Computed values

CaB2C2 (space group I4/mcm) / r²SCAN / magnitude of e²qQ/h at the B site: 2.61 MHz / highest NQR transition frequency for B: 1.31 MHz / principal component of the electric field gradient at the carbon site: 2.49 ×10²¹ V/m² / η of the EFG at C: 0.05
MoMn2GaN (space group P4/mmm) / r²SCAN / magnitude of e²qQ/h at the Mn site: 52.6 MHz / highest NQR transition frequency for Mn: 15.6 MHz / principal component of the electric field gradient at the gallium site: 3.41 ×10²¹ V/m² / η of the EFG at Ga: 0.62 / magnitude of e²qQ/h at the Ga site: 14.1 MHz / highest NQR transition frequency for Ga: 7.49 MHz
CaLaRu2Sn2 (space group P4mm) / r²SCAN / magnitude of e²qQ/h at the La site: 11.2 MHz / highest NQR transition frequency for La: 2.40 MHz / principal component of the electric field gradient at the ruthenium site: 3.30 ×10²¹ V/m² / η of the EFG at Ru: 0.68 / magnitude of e²qQ/h at the Ru site: 36.7 MHz / highest NQR transition frequency for Ru: 10.2 MHz
SrCaHf2O6 (space group Pmc21) / r²SCAN / magnitude of e²qQ/h at the Ca site: 2.21 MHz / highest NQR transition frequency for Ca: 0.474 MHz / principal component of the electric field gradient at the hafnium site: 3.67 ×10²¹ V/m² / η of the EFG at Hf: 0.48 / magnitude of e²qQ/h at the Hf site: 299 MHz / highest NQR transition frequency for Hf: 62.6 MHz
BaAu2S2 (space group I41/amd) / r²SCAN+rVV10 / magnitude of e²qQ/h at the S site: 15.5 MHz / highest NQR transition frequency for S: 7.76 MHz
Sr3CoTa2O9 (space group P-3m1) / r²SCAN+U / magnitude of e²qQ/h at the Ta site: 194 MHz / highest NQR transition frequency for Ta: 41.6 MHz
SrTiV2O8 (space group C2/c) / r²SCAN / magnitude of e²qQ/h at the Ti site: 15.2 MHz / highest NQR transition frequency for Ti: 3.17 MHz / principal component of the electric field gradient at the vanadium site: 1.67 ×10²¹ V/m² / η of the EFG at V: 0.40 / magnitude of e²qQ/h at the V site: 2.10 MHz / highest NQR transition frequency for V: 0.443 MHz
double perovskite Ca2CoWO6 / r²SCAN+U / magnitude of e²qQ/h at the Co site: 102 MHz / highest NQR transition frequency for Co: 21.6 MHz / principal component of the electric field gradient at the tungsten site: -3.54 ×10²¹ V/m² / η of the EFG at W: 0.68
K2MgCdSb2 (space group P-4m2) / r²SCAN+rVV10 / magnitude of e²qQ/h at the Sb site: 135 MHz / highest NQR transition frequency for Sb: 37.8 MHz
Cu3SiSe2S2 (space group C2) / r²SCAN / magnitude of e²qQ/h at the S site: 16.0 MHz / highest NQR transition frequency for S: 8.01 MHz
RbI2Br (space group Pnma) / r²SCAN+rVV10 / magnitude of e²qQ/h at the Br site: 227 MHz / highest NQR transition frequency for Br: 114 MHz
KNa2SbBr6 (space group R3) / r²SCAN+rVV10 / magnitude of e²qQ/h at the Sb site: 17.3 MHz / highest NQR transition frequency for Sb: 5.19 MHz